Calculated properties

ScSi2TaO8 [I-4], Va(Si)⁰ center (site 1 of 2), 48-atom cell; AM05; cell spin magnetic moment: 4.002 Bohr magnetons; maximum atom-resolved spin moment: 0.612 Bohr magnetons
AlSr2GeP [P2_1/m]; HISS; electron effective mass m*: 0.47 m_0
L12 Rh3V, In(V) center, 1 in 8; DFT-r2SCAN; D(E) averaged from about 0.4 eV below to about 0.4 eV above EF: 0.713 states/eV per atom
Y4ScAs5 [I4/m], (001) surface, 8.5 Å film; DFT-HSE06; D(E) averaged from about 0.2 eV below to about 0.2 eV above EF: 0.020 states/eV per atom
PbClI [P4/nmm], (100) surface, 9.5 Å film; DFT-PBEsol; surface energy per unit area: 0.1 J/m²
Co4IrFe [Pmmm]; DFT (LDA) (remark: not the ground state); total magnetic moment per atom: 1.1 μB/atom
Al3Cu2 [P-3m1], Nb(Al) center (11-fold site), 1 in 18; optB86b-vdW (remark: doubtful: it includes the strain energy of another functional's geometry); substitutional energy: 0.8 eV
Ca8Sr4Ba [C2/m]; DFT-r2SCAN; wavenumber of the lowest-lying optical phonon at the Brillouin zone centre (negative if imaginary): 28.05 cm⁻¹